Computed values

## orthorhombic Li3PS2O2 (Fmm2)
DFT (PBEsol) results
density: 2.228 g/cm^3
average nearest-neighbour interatomic distance: 1.891 angstrom
a-axis lattice constant: 7.199 angstrom
b: 7.394 angstrom
lattice parameter c: 8.285 angstrom
mean nearest-neighbour (NN) separation for oxygen: 1.555 angstrom

## orthorhombic Ta8Cd2C4AsP (Imm2)
r2SCAN meta-GGA results
density: 12.82 g/cm^3
average nearest-neighbour interatomic distance: 2.342 angstrom
a-axis lattice constant: 3.242 angstrom
b: 25.99 angstrom
lattice parameter c: 5.615 angstrom
average distance d_avg from As to the 6 nearest atoms: 2.597 angstrom